Simulation summary

## Nb1 Se5 Te3 W3 (P3m1)
PBEsol+DMFT results
largest paramagnetic-state d-shell local moment at long times: 0.267 Bohr magnetons
largest instantaneous d-shell magnetic moment: 1.753 Bohr magnetons

## Bi1 Ge1 Te3 (P-31m), Pb_Bi, substituted fraction x = 1/6
rVV10 results
calculated HOMO-LUMO energy gap ΔEHL: 0.000 eV

## Na2 O4 W1 (Fd-3m), neutral V_Na, 28-atom simulation cell
PBEsol results
net spin magnetization integrated over the cell: 0.999 Bohr magnetons
highest spin moment of any atom: 0.088 Bohr magnetons

## Pt2 Sr1 Zn4(001) surface (P42/mnm), 10.3 Å thick film
HSE06 results
DOS near EF (about ±0.2 eV): 0.247 states/eV per atom

## Ca3 Pt4 Si2(010) surface (C2/m), 8.5 Å thick film
rMS-RPBEl results
remark: doubtful: it includes the strain energy of another functional's geometry
E_surf: 1.1 J/m2

## Cr3 V1 (Cmcm)
PBEsol results
remark: without LO-TO splitting
top zone-centre optical mode: 344 cm-1

## O9 Sn1 Sr3 Ti2 (P-3m1), Fe_Ti, substituted fraction x = 1/4
r²SCAN results
net spin magnetization integrated over the cell: 4 Bohr magnetons
highest spin moment of any atom: 3.387 Bohr magnetons

## Ga5 Ni1 Sc6(010) surface (Cmmm), 6.9 Å thick film
LDA results
DOS near EF (about ±0.2 eV): 0.945 states/eV per atom